Computed values

| Crystal | Symmetry | Case | Functional | Remark | Result |
|---|---|---|---|---|---|
| SnSi2GeO8 | P-4m2 | 1 + 1 superlattice | PBE+D3(BJ) | doubtful | hole mass (harmonic mean over directions) 2.602 m_e |
| ordered TiTa0.5Nb0.5Mo2 | No. 10 | m/n superlattice, m = 1, n = 1 | PBE | - | mean distance from Nb to its 14 nearest neighbours 2.959 Å; mean distance from Ta to its 14 nearest neighbours 2.958 Å |